Simulation summary

Sr₆Te₃S₂Se in #5 by HSE -> mixing energy relative to Sr₆S₅Se and Sr₆Te₅Se in the C2/m structure 37.50 meV per atom